Simulation summary

| compound | symmetry | functional | remark | ΔHf [eV atom⁻¹] |
|---|---|---|---|---|
| HfTa2Co4Ge2Si2 | Immm | HSE06 | doubtful: it includes the strain energy of another functional's geometry | -0.42 |
| Al₂InScN₄ | C2/m | HSE06 | doubtful: it includes the strain energy of another functional's geometry | -1.00 |